DFT results

With r2SCAN, we obtain for Y2Sn [P6_3/mmc] an enthalpy of formation of -0.66 eV/atom. With r2SCAN, we obtain for Ca4PtO6 [C2/m] an enthalpy of formation of -2.50 eV/atom. With r2SCAN+rVV10, we obtain for CsRu2P2 [P4/mmm] an enthalpy of formation of -0.24 eV/atom. With r2SCAN, we obtain for HoCuSi [P6_3/mmc] an enthalpy of formation of -0.73 eV/atom. Calculations on Ti3Au2C2 [R-3m] with r2SCAN+rVV10 yield an enthalpy of formation of -0.79 eV/atom. Calculations on K2PdH4 [I4/mmm] with r2SCAN+rVV10 yield an enthalpy of formation of -0.35 eV/atom. With r2SCAN+rVV10, we obtain for Rb5H4Cl [P4/m] an enthalpy of formation of -0.65 eV/atom. With PBE, we obtain for AcIr2 [Fd-3m] an enthalpy of formation of -0.55 eV/atom. With r2SCAN+rVV10, we obtain for SrNH [Pnma] an enthalpy of formation of -0.84 eV/atom. Calculations on NiAsP [Pbca] with r2SCAN yield an enthalpy of formation of -0.35 eV/atom. Calculations on Mn7Hg2Al10 [P4/nmm] with r2SCAN yield an enthalpy of formation of -0.23 eV/atom. With r2SCAN+rVV10, we obtain for Sr2BeBr6 [C2] an enthalpy of formation of -1.95 eV/atom. With r2SCAN, we obtain for ThPt3B [P4mm] an enthalpy of formation of -1.00 eV/atom. Calculations on LaCuAl3 [I4mm] with r2SCAN yield an enthalpy of formation of -0.51 eV/atom. Calculations on BaMo2As2 [I4/mmm] with r2SCAN yield an enthalpy of formation of -0.62 eV/atom. Calculations on Zn3Be2Te4Se [C2] with HSE06 yield an enthalpy of formation of -0.61 eV/atom. With r2SCAN, we obtain for La2O2Se [I4/mmm] an enthalpy of formation of -3.39 eV/atom. Calculations on BiO2 [P-3m1] with PBE yield an enthalpy of formation of -0.74 eV/atom. With PBEsol, we obtain for Mg2Rh3Ge [P-3m1] an enthalpy of formation of -0.62 eV/atom. With r2SCAN+rVV10, we obtain for LiGaSnO4 [P4_122] an enthalpy of formation of -2.09 eV/atom. Calculations on MgRhSn [Pnma] with PBEsol yield an enthalpy of formation of -0.49 eV/atom. Calculations on Sc4HgSi4 [Pmmn] with r2SCAN yield an enthalpy of formation of -0.74 eV/atom. With r2SCAN+rVV10, we obtain for CaPb2O5 [C2/c] an enthalpy of formation of -1.52 eV/atom. With r2SCAN+rVV10, we obtain for Cs2Pt4AuP2 [Cmmm] an enthalpy of formation of -0.49 eV/atom.